{"formula": "cubic yttrium sesquioxide", "sg": "Ia-3", "case": "point defect Co_{Y}, charge -2, spin 1, on the Y site with 6 O at a mean 2.28 Å, about C1 symmetry, nucleus: Y with 6 O at 2.21 to 2.36 Å, 3.26 Å from the atom with the most spin", "xc": "PBEsol on HSE06 geometries", "remark": "hardly checked against measurements for such a metal; the isotropic part lacks core polarization", "⁸⁹Y isotropic hyperfine coupling constant [MHz]": 2.44, "Y-89 axial HFCC b (A∥ = a_iso + 2b) [MHz]": 0.26}